DFT results

Within HSE03, SrCa3MgIn3 [R-3m] (R-3m order with 25% unlike pairs) (remark: doubtful: it includes the strain energy of another functional's geometry) is found to have an energy relative to the R3m ordering with 50% unlike pairs of 1.115 meV/atom.

Within DFT-HSE06, SrCa3Pt2Pd intermetallic [#166] (R-3m atomic arrangement with 25% mixed pairs) (remark: doubtful: it includes the strain energy of another functional's geometry) is found to have an energy relative to the R3m ordering with 50% unlike pairs of 13.78 meV/atom.